Computed values

Q: What does B2GP-PLYP-D3(BJ)//ωB97X-D3(BJ) give for gaseous S(OH)2 (name: dihydroxosulfur) (remark: not checked against measurements)?
A: The vertical ionization energy is 9.28 eV and the adiabatic IE is 8.75 eV.

Task: estimate the B2GP-PLYP-D3(BJ)//ωB97X-D3(BJ) result for MoO⁻ formation by electron attachment to gas-phase MoO$_{2}$ with loss of a neutral oxygen atom (remark: not checked against measurements; a ground state's spin is unsure).
Answer: thermochemical threshold E$_{th}$(0 K) 5.59 eV

Task: estimate the r2SCAN result for an In atom (bonded to 6 O; to 5 O without the defect; 2.73 Å from the defect) at interstitial H (charge -1; as a hydroxyl; nearest metals Zn at 2.6 Å, In at 2.7 Å, In at 2.7 Å, Ga at 3.0 Å and Ga at 3.3 Å) in amorphous InGaZnO4 of low density (5.24 g/cm³) (remark: such values missed their lab check, which had only other elements; a learned potential made the glass; metals trap two of the electrons, and in HSE06 such forms are almost never as stable as charge +1; includes a lasting rearrangement of the glass).
Answer: ¹¹⁵In NMR quadrupolar coupling parameter C_Q 104 MHz and quadrupole asymmetry parameter η 0.06

Task: estimate the PBEsol result for the lutetium cobalt germanide LuCoGe$_{2}$ [Cmcm, no. 63] (geometry optimized at the r²SCAN level, axis convention a < c < b).
Answer: average Fermi velocity 5.98 ×10⁵ m/s